DFT results

crystal  case  theory  remark  log10 of the prefactor of the reaction from the adsorbed state in s⁻¹ (250 °C)  log10 of the rate constant of the reaction from the adsorbed state in s⁻¹ (250 °C)
clean (0001) surface of ruthenium  reaction HfCl4 → HfCl3* + Cl* at a full inhibitor layer of methanesulfonic acid (bound by MeSO3H → CH3SO3* + ½ H2; 5.7 per nm²), less one molecule per cell,, 1.57 nm² cell, gas at 10 Pa  transition-state theory on r²SCAN+rVV10  not checked against measurements; a lower path may exist; from a constrained structure, not a true saddle; includes a rearrangement of the surface; the inhibitors move aside, over an unknown barrier; the top may be a constrained point on the way into the layer; with estimated vibrations  12.6  0.9